According to r²SCAN+rVV10, a (110)-oriented surface of ordered Mg0.5Zn0.5S in #33 has a surface energy γ of 0.7 J/m2.

According to r²SCAN, a (111)-oriented surface of LiPd3 in #221 has a surface energy γ of 1.3 J/m2.

According to r²SCAN+rVV10, the (010) surface of SrAl2Te2Se2 in Cccm has a surface energy γ of 0.4 J/m2.

At the r²SCAN+rVV10 level, a (210)-oriented surface of A15 Ta3Sn shows a surface energy γ of 2.5 J/m2.